DFT results

Calculations on Ru2FeSi (Fm-3m) (on the lattice of Ru2GeSi) with r2SCAN yield a ⟨vF⟩ of 4.089 10⁵ m/s, a spin polarization ratio near the Fermi energy of 69.54 % and a largest on-site spin moment of 3.218 μ_B. In experiments on unstrained Ru2FeSi (Heusler, L21/B2, Fm-3m), the ordered moment is 3.7 μB (for Fe, 4.2 K).
With revPBE, we obtain for MgGePBi (R3m) (at 8 GPa) a ⟨vF⟩ of 9.226 10⁵ m/s.
Calculations on AuBSe2 (P3m1) with PBE (remark: doubtful) yield a ⟨vF⟩ of 7.832 10⁵ m/s.
Calculations on SnPb (R-3m) (CuPt-type starting geometry) with PBEsol (remark: doubtful) yield a ⟨vF⟩ of 13.26 10⁵ m/s.